PBEsol ΔSCF on r2SCAN+rVV10 geometries predicts that an F atom (in F3S; bonded to S, and to Hf of the surface; F-S 1.82 Å, F-surface Hf 2.25 Å) of reacted SF4 (split into F3S (on Hf and O) and F (on Hf)) on bare (-111) surface of monoclinic HfO2 (coverage 0.76 × 10¹⁴ cm⁻²) (remark: not checked against measurements; other products may be lower) has a F 1s CLS relative to gas-phase SF4 (F bonded to S, averaged over 4 atoms) of -2.78 eV.

r2SCAN+rVV10 predicts that the band of the bend of CH bonded to two C and Pt (mixed with the C-C stretch of CH bonded to two C and Pt; the highest in wavenumber of 4 such; one mode per cell) at the reacting site after the step Pt(MeCp)Me3 → Pt(MeCp)Me2* + Me* on Ir(111) with no preadsorbed species (supercell cross-section 1.0 nm²) (remark: other bonds also changed, which the equation doesn't show; the product may have lower forms) has a share of the assigned vibration in the band of 45 %.

r2SCAN+rVV10//rev-vdW-DF2 predicts that the reaction N2H4* → 2 NH2* on Mo(110) precovered with 7.1 CO per nm² (1.12 nm² cell) (remark: the same calculation in rev-vdW-DF2 missed its lab check on clean surfaces' barriers) has a barrier height from the adsorbed reactant to the transition state of 0.91 eV, an E_a,rev (from separately adsorbed products) of 3.12 eV and a transition-state energy relative to that on the clean surface, both referenced to the gas phase of -0.16 eV.

spin-polarized r2SCAN+rVV10 on geometries relaxed without spin gives a polar Pca2_1 Hf0.5Zr0.5O2(001) slab between the O faces of two IrO2(100) electrodes shorted together (8 cation planes thick, ordered alloy, rutile IrO2 strained to fit the film, abrupt single-domain model, polarization counted from cubic fluorite, with 1/2 N added for each outermost cation at its top interface, polarized toward the top interface) (remark: not checked against measurements; the reference film became distorted at an interface; includes any change in the interface's reconstruction) an uncorrected N incorporation energy at the stoichiometric interface, referenced to N2 at 0 K of 1.69 eV per N added.

DLPNO-CCSD(T)/CBS//B3LYP-D4 plus ωB97M-V/SMD solvation gives the aqueous oxidation of the Si-B bond of SiH2(OH)-BH3⁻ (a cluster model of boron-doped silicon) by H2O2 with HCl (microsolvated by 3 additional waters, 1 M etchant with its components preassociated, oxidation in a single step) (remark: this method missed its lab check; the change with temperature is unreliable; another of the molecules may react from a side branch more easily; a lower path may exist) a log₁₀(k_TST/s⁻¹) per bond (80 °C, [preassociated etchant] = 1 M) of -4.2.

r2SCAN+rVV10 predicts that the reaction CoCp(CO)2 → Co(C5H5)(CO)* + CO* (dissociative adsorption) on bare Cu(100) facet (periodic surface cell, 1.01 nm²) (remark: a structure isn't fully relaxed) has a ZPE correction to the apparent activation barrier, measured from the separated reactants of -0.07 eV.

HSE06 on r2SCAN geometries predicts that an O atom (bonded to 4 Zn; 3.30 Å from the defect) at interstitial H (charge -1; as H on metal; nearest metals Zn at 1.6 Å, Zn at 1.6 Å, Zn at 2.8 Å, Zn at 2.9 Å and Zn at 3.2 Å) in amorphous Ga-Zn oxide (Ga:Zn = 1:5) (remark: such values missed their lab check; a learned potential made the glass; usually not the lowest form at this charge; includes a lasting rearrangement of the glass) has a ¹⁷O NMR quadrupolar coupling parameter C_Q of 2.46 MHz.

r2SCAN+rVV10 gives the reaction Si-O + NH3 → Si-NH2 + H-O of one molecule with one Si-O bond in amorphous SiOₓ with x = 1.5 (modelled as Si44O66) (at one 1.63 Å bond picked for a low product, with the attacked Si bonded to 4 O, and the leaving O to 2 Si at an angle of 153° to the bond, before the molecule comes) (remark: the glass is a bond-switching model) a Bader atomic charge Q of the attacked silicon centre of 3.27 e and a leaving O Bader charge of -1.64 e.

r²SCAN predicts that an In atom (with a share of the trapped electrons; neighbours O at 2.18, 2.21 and 2.24 Å; nearest metal Ga at 2.66 Å; 1.88 Å from the defect) at an O vacancy holding one H (charge -1; as H on metal; the missing O was bonded to 1 In, 1 Ga and 1 Zn; nearest metals Ga at 1.6 Å, In at 1.9 Å, Zn at 1.9 Å, Ga at 3.2 Å and In at 3.5 Å) in amorphous InGaZnO4 generated with a cooling rate of 3 K/ps (remark: a learned potential made the glass; metals trap two of the electrons, and in HSE06 such forms are almost never as stable as charge +1; includes a lasting rearrangement of the glass) has a change in s-orbital occupation in the atomic sphere relative to the same atom in the defect-free structure of 0.18.

rev-vdW-DF2 predicts that the band of the Si-N stretch of NH2 bonded to Si (the lower in wavenumber of 2 such; one mode per cell) at the reacting site after the step N-HfCl(NH2)2* + NH3 → N-Hf(NH2)3* + HCl (earlier: HfCl4 binds at N-H and loses Cl as HCl, then NH3 replaces the grafted group's Cl with NH2, releasing HCl (twice)) on β-Si3N4(0001) surface terminated with 6.0 NH2 and 6.0 NH per nm² (supercell cross-section 1.5 nm²) (remark: the product may have lower forms) has an average bond length for the stretching mode of 1.758 angstrom.

PBEsol ΔSCF on HSE06 geometries gives an O atom (bonded to 3 Hf at 1.98 to 2.20 Å; 2.8 Å from the defect's centre; 4.6 Å into the amorphous HfO2 from the SiO2/HfO2 interface nearest the channel's upper face) at an O vacancy (charge 0; 3.5 Å into the amorphous HfO2 from the SiO2/HfO2 interface nearest the channel's upper face) in a stack of Si(001)/SiO2/HfO2 stack (remark: atoms' shifts narrowly missed their lab check; one small model of the interface; a final state kept from drawing electrons into an empty level; includes this model's interface dipole) an O 1s core-level shift relative to the mean binding energy inside the defect-free amorphous SiO2 on the channel's upper face of -1.88 eV, an initial-state contribution to the O 1s core-level shift, referenced to the mean line in the defect-free amorphous SiO2 on the channel's upper face of -0.39 eV and a final-state (screening) part of the O 1s shift relative to the mean line inside the amorphous SiO2 on the channel's upper face without the defect of -1.49 eV.

r²SCAN gives diffusion of Mo within the plane of the Σ3 (112)/[1-10] symmetric tilt GB of FCC Rh (remark: this method missed its lab check) an energy difference between substitutional Mo and the most stable state of Mo there of 0.00 eV, an energy of the Mo–vacancy pair on the Rh lattice sites above the Mo ground-state configuration there of 1.46 eV and a relative energy of the Mo interstitial or interstitialcy, referenced to the most stable Mo state there of 2.66 eV.